Simulation summary

We ran r2SCAN on Mg$_{Cu}$ (q = 0) in tetragonal Cu2 Ir1 Mg1 (space group No. 123) (32-atom cell, chemical potentials of the pure elements) and found that its formation enthalpy is -0.25 eV.

When H$_{i}$ (q = 0) in tetragonal Cu3 Mg4 Rh1 (space group No. 123) (32-atom cell, chemical potentials of the pure elements) is calculated with HSE06 (remark: doubtful: it includes the strain energy of another functional's geometry), the formation enthalpy is -0.03 eV.

When a neutral W vacancy (next to 4 Mo, 2 Ta and 2 W) in Ta4W3Mo4 (space group C2/m) (44-atom cell, from the pure elements) is calculated with SG4 (remark: doubtful: it includes the strain energy of another functional's geometry), the formation enthalpy is 4.43 eV.

We ran MS0 on Cd$_{i}$ (q = 0) in rhombohedral ordered CdS$_{0.875}$Se$_{0.125}$ (space group No. 160) (48-atom cell, chemical potentials of the pure elements) (remark: doubtful: it includes the strain energy of another functional's geometry) and found that its formation enthalpy is 2.65 eV.

We ran HSE06 on B$_{i}$ (q = 0) in tetragonal Mg1 Te5 Y4 (space group No. 87) (30-atom cell, chemical potentials of the pure elements) (remark: doubtful: it includes the strain energy of another functional's geometry) and found that its formation enthalpy is 1.06 eV.

When V$_{Li}$ (q = 0) in rhombohedral Li1 O6 Sc1 Ti2 (space group No. 146) (40-atom cell, chemical potentials of the pure elements) is calculated with PBEsol, the formation enthalpy is 5.34 eV.

When V$_{Ge}$ (q = 0) (site 2 of 12) in rhombohedral C1 Ge6 (space group No. 160) (C-rich environment, 42 atoms per supercell) is calculated with MACE-MPA-0 (machine-learned potential), the formation enthalpy is 1.45 eV.

When V$_{O}$ (q = 0) (site 4 of 4) in orthorhombic Ir1 O8 Ti2 W1 (space group No. 35) (24-atom cell, chemical potentials of the pure elements) is calculated with PBEsol (remark: doubtful: the cell isn't fully relaxed), the formation enthalpy is 4.39 eV.

When C$_{i}$ (q = 0) in tetragonal Nb2 Pd9 Sb1 (space group No. 123) (24-atom cell, chemical potentials of the pure elements) is calculated with r2SCAN, the formation enthalpy is 1.58 eV.

When Cu$_{Ga}$ (q = 0) in orthorhombic Cu1 Ga1 Zr1 (space group No. 44) (24-atom cell, chemical potentials of the pure elements) is calculated with PBEsol, the formation enthalpy is 1.31 eV.

We ran r2SCAN on a neutral Br vacancy (site 2 of 2) in CsCuBr3 (space group I4/mmm) (30-atom cell, from the pure elements) and found that its formation enthalpy is 0.78 eV.

We ran OFR2 on Sc$_{i}$ (q = 0) in trigonal Bi2 Pt1 Sc6 (space group No. 157) (27-atom cell, chemical potentials of the pure elements) (remark: doubtful: it includes the strain energy of another functional's geometry) and found that its formation enthalpy is 2.38 eV.

We ran HSE06 on V$_{O}$ (q = 0) (site 3 of 5) in trigonal As1 B1 O5 Pb1 (space group No. 144) (24-atom cell, chemical potentials of the pure elements) (remark: doubtful: it includes the strain energy of another functional's geometry) and found that its formation enthalpy is 1.57 eV.

We ran HSE06 on a neutral Cu vacancy in Sc4IrNiCu2 (space group R-3m) (32-atom cell, from the pure elements) (remark: doubtful: it includes the strain energy of another functional's geometry) and found that its formation enthalpy is 0.79 eV.

We ran SevenNet-l3i5 (machine-learned potential) on a neutral Au vacancy in Pt5AuZn2 (space group Pbam) (32-atom cell, from the pure elements) and found that its formation enthalpy is 1.01 eV.

When Pd$_{Mg}$ (q = 0) in tetragonal Mg1 Pd9 Ti2 (space group No. 123) (48-atom cell, chemical potentials of the pure elements) is calculated with HSE06 (remark: doubtful: it includes the strain energy of another functional's geometry), the formation enthalpy is 2.30 eV.